Simulation summary

compound  space group  case  functional  remark  result
monoclinic hafnia  -  Al-N pair (Al_Hf–N_O), charge +3, at a 3-fold site of O, C1 symmetry, local vibrational mode: the 2nd highest of 2, an asymmetric O-N-O stretch  DFT-r2SCAN  its lab check passed, but had no case like this  isotopic shift in harmonic frequency on replacing the defect's ¹⁴N with ¹⁵N -20.1 1/cm; harmonic wavenumber shift Δν for ¹⁸O-for-¹⁶O substitution at one oxygen atom 1.37 Å from the defect's nitrogen -13.9 1/cm
diamond cubic silicon  Fd-3m, cubic  C at an interstitial site (C_i), charge +1, C2v symmetry, local vibrational mode: the highest of 2, mainly a stretch of Si-C  DFT-r2SCAN  -  Δω_harm (¹²C→¹³C at defect C) -25.1 1/cm; harmonic frequency shift on substituting ³⁰Si for ²⁸Si at a neighboring site 1.77 Å from the defect C atom -7.5 1/cm
HfZrO4  Pc  Ga on Hf's site next to interstitial H, polar orthorhombic phase, Hf and Zr in alternate (001) planes, charge -2, C1 symmetry, local vibrational mode: the 2nd highest of 3  DFT-r2SCAN  the structure may be metastable in r2SCAN  harmonic frequency shift on replacing the defect's hydrogen with deuterium -386.9 1/cm; harmonic H/D frequency ratio with the defect's H replaced by D 1.391
C  Fd-3m  interstitial B, charge +1, Cs but nearly C2v symmetry, local vibrational mode: the highest of 2, mainly a stretch of C-B  DFT-r2SCAN  the structure may be metastable in r2SCAN  isotopic shift Δν in the harmonic approximation (¹⁰B relative to ¹¹B at the B atom of the defect) 46.1 1/cm; ¹²C→¹³C isotope shift of the harmonic frequency for one C atom 1.32 Å from the defect's B -33.2 1/cm
zinc-blende InP  F-43m  Si on In's site next to a vacancy of In, charge -2, Cs symmetry, local vibrational mode: the 5th highest of 6 found about its light atoms, in a phonon gap  DFT-r2SCAN  its lab check passed, but had no case like this; further local modes may be missing  Δω_harm (²⁸Si→³⁰Si at defect Si) -2.0 1/cm
c-indium(III) oxide  -  C-vacancy pair (C_O–V_O), charge 0, C1 symmetry, local vibrational mode: the only one found about its light atoms  DFT-r2SCAN  its lab check passed, but had no case like this; the defect has a further local mode, which wasn't calculated  Δω_harm (¹²C→¹³C at defect C) -26.5 1/cm
α-quartz SiO2  P3221  C on Si's site next to interstitial Cu, charge +1, C2 symmetry, local vibrational mode: the 2nd highest of 4, in a phonon gap  DFT-r2SCAN  its lab check passed, but had no case like this; the structure may be metastable in r2SCAN  Δω_harm (¹²C→¹³C at defect C) -15.4 1/cm
beta-gallium(III) oxide  -  C at an interstitial site (C_i), charge 0, at a 3-fold site of O, C1 symmetry, local vibrational mode: the highest of 2, mainly a stretch of O-C  DFT-r2SCAN  its lab check passed, but had no case like this  Δω_harm (¹²C→¹³C at defect C) -33.8 1/cm; harmonic wavenumber shift Δν for ¹⁸O-for-¹⁶O substitution at one oxygen atom 1.25 Å from the defect's carbon -37.5 1/cm
alpha-Al2O3  R-3c  C on Al's site next to Mg on Al's site, charge 0, C1 symmetry, local vibrational mode: the 2nd highest of 3  DFT-r2SCAN  its lab check passed, but had no case like this  Δω_harm (¹²C→¹³C at defect C) -39.3 1/cm
4H-silicon carbide  -  P-C pair (P_Si–C_i), 4H polytype, charge +1, Cs symmetry, local vibrational mode: the 3rd highest of 4, an asymmetric Si-C-Si stretch  DFT-r2SCAN  the ground state's spin is unsure; may lie within the host's longitudinal optical band  Δω_harm (¹²C→¹³C at defect C) -29.0 1/cm
InGaZnO4 (IGZO)  P2/m, monoclinic  Al-O pair (Al_Zn–O_i), Ga and Zn ordered in rows, charge +1, C1 symmetry, local vibrational mode: the highest of 4, mainly a stretch of O-O  DFT-r2SCAN  its lab check passed, but had no case like this  change in harmonic vibrational frequency upon ¹⁸O labeling of the ¹⁶O atom of the defect -27.5 1/cm; isotopic shift in harmonic frequency on substituting ¹⁸O for ¹⁶O at a site 1.45 Å from the defect's O -24.7 1/cm
monoclinic ZrO2  P21/c  interstitial H next to interstitial O, charge +1, at a 3-fold site of O, C1 symmetry, local vibrational mode: the highest of 3, mainly a stretch of O-H  DFT-r2SCAN  -  harmonic frequency shift on replacing the defect's hydrogen with deuterium -970.6 1/cm; harmonic H/D frequency ratio with the defect's H replaced by D 1.375; harmonic wavenumber shift Δν for ¹⁸O-for-¹⁶O substitution at one oxygen atom 0.97 Å from the defect's hydrogen -11.1 1/cm
β-silicon nitride  -  B-Hf pair (B_Si–Hf_Si), charge -1, C1 but nearly Cs symmetry, local vibrational mode: the highest of 3, in a phonon gap  DFT-r2SCAN  its lab check passed, but had no case like this  isotopic shift Δν in the harmonic approximation (¹⁰B relative to ¹¹B at the B atom of the defect) 8.2 1/cm
zinc-blende GeSi  -  F at an interstitial site (F_i), an ordered alloy, charge -1, C3v symmetry, local vibrational mode: the 2nd highest of 3, in a phonon gap  DFT-r2SCAN  its lab check passed, but had no case like this; the cell may be too small; may depend on the cell's size and k-points  harmonic frequency shift on substituting ³⁰Si for ²⁸Si at a neighboring site 1.85 Å from the defect F atom -3.0 1/cm
wurtzite aluminum nitride  -  H-N pair (H_i–N_i), charge -2, Cs symmetry, local vibrational mode: the 4th highest of 4  DFT-r2SCAN  -  isotopic shift in harmonic frequency on replacing the defect's ¹⁴N with ¹⁵N -13.5 1/cm; harmonic isotopic shift on substituting ¹⁵N for ¹⁴N at a site 1.55 Å from the defect's N -13.0 1/cm
sinoite (disilicon dinitride oxide)  -  P-H pair (P_Si–H_i), charge -2, C1 symmetry, local vibrational mode: the 2nd highest of 2, a bend or wag of H across its bond to N  DFT-r2SCAN  may depend on the cell's size and k-points  harmonic ¹⁴N → ¹⁵N isotope shift for an N atom 1.07 Å from the defect H atom -6.0 1/cm
zinc-blende cadmium telluride  F-43m, cubic  H at an interstitial site (H_i), charge -1, C2v symmetry, local vibrational mode: the 2nd highest of 3  DFT-r2SCAN  -  harmonic frequency shift on replacing the defect's hydrogen with deuterium -257.8 1/cm; harmonic H/D frequency ratio with the defect's H replaced by D 1.408
wurtzite gallium nitride  P6_3mc, hexagonal  In-H pair (In_Ga–H_i), charge +1, Cs symmetry, local vibrational mode: the highest of 6, mainly a stretch of N-H  DFT-r2SCAN  -  harmonic frequency shift on replacing the defect's hydrogen with deuterium -880.6 1/cm; harmonic H/D frequency ratio with the defect's H replaced by D 1.369; harmonic ¹⁴N → ¹⁵N isotope shift for an N atom 1.03 Å from the defect H atom -7.2 1/cm
wurtzite zinc oxide  -  Li-N pair (Li_Zn–N_O), charge -1, C3v symmetry, local vibrational mode: the 2nd highest of 4, 2-fold degenerate, in a phonon gap  DFT-r2SCAN  its lab check passed, but had no case like this  isotopic shift in harmonic frequency on replacing the defect's ¹⁴N with ¹⁵N -0.3 1/cm; harmonic isotope shift for ⁷Li → ⁶Li substitution at the defect Li site 3.5 1/cm
anatase titanium dioxide  I4_1/amd, tetragonal  N-Y pair (N_O–Y_Ti), charge +1, C1 symmetry, local vibrational mode: the only one, mainly a stretch of O-N  DFT-r2SCAN  its lab check passed, but had no case like this  isotopic shift in harmonic frequency on replacing the defect's ¹⁴N with ¹⁵N -20.7 1/cm; harmonic wavenumber shift Δν for ¹⁸O-for-¹⁶O substitution at one oxygen atom 1.35 Å from the defect's nitrogen -28.7 1/cm
periclase (magnesium oxide)  -  B-Ti pair (B_Mg–Ti_Mg), charge +2, C1 but nearly Cs symmetry, local vibrational mode: the 3rd highest of 4, mostly of atoms other than the defect's B  DFT-r2SCAN  its lab check passed, but had no case like this  isotopic shift Δν in the harmonic approximation (¹⁰B relative to ¹¹B at the B atom of the defect) 2.3 1/cm
zinc-blende gallium arsenide  F-43m, cubic  As-O pair (As_Ga–O_As), charge -1, Cs symmetry, local vibrational mode: the 2nd highest of 2  DFT-r2SCAN  may depend on the cell's size and k-points  change in harmonic vibrational frequency upon ¹⁸O labeling of the ¹⁶O atom of the defect -12.1 1/cm
h-BN  P63/mmc  B on N's site next to interstitial H, at the measured lattice, charge -1, Cs symmetry, local vibrational mode: the only one, mainly a stretch of B-H  DFT-r2SCAN  -  harmonic frequency shift on replacing the defect's hydrogen with deuterium -654.6 1/cm; harmonic H/D frequency ratio with the defect's H replaced by D 1.351; isotopic shift Δν in the harmonic approximation (¹⁰B relative to ¹¹B at the B atom of the defect) 9.8 1/cm
HfSiO4  I41/amd  interstitial H next to interstitial H, charge -2, C2 symmetry, local vibrational mode: the 2nd highest of 4, shared by the defect's H and H  DFT-r2SCAN  -  Δω_harm (H → D at both defect H atoms) -567.3 1/cm; harmonic frequency ratio r = ω(H,H)/ω(D,D) for the doubly deuterated defect 1.390